Simulation summary

Within rev-vdW-DF2//r2SCAN+rVV10, the reaction Al* + F* + Ga(NMe2)3(g) → Al(NMe2)* + GaF(NMe2)2(g) at a top Al atom (originally bonded to 5 F) on glassy AlF₃ (surface unit cell of 1.39 nm²) (remark: not checked against measurements; one site of one small amorphous model) is found to have a reaction energy of the ligand's uptake of 0.22 eV. Within HSE06-D3(BJ)//r2SCAN+rVV10, the reaction Al(SCH3)* + CH3SH(g) → Al(SCH3)2* + H* (on O) at a top Al atom (originally bonded to 3 O) on α-Al₂O₃ (0001), clean surface (surface unit cell of 1.37 nm²) (remark: not checked against measurements) is found to have a reaction energy of the ligand's uptake of -2.27 eV. The reaction Hf(tfac)2* + Htfac(g) → Hf(tfac)3* + H* (on O) (tfac = trifluoroacetylacetonate) at a top Hf atom (originally bonded to 5 O) on bare amorphous HfO₂ surface (surface unit cell of 1.19 nm²) was studied in r2SCAN+rVV10 (remark: not checked against measurements; a state may be metastable; crowded by its periodic images; one patch of a glass that a learned potential made), where its reaction energy of the ligand's uptake equals -1.00 eV.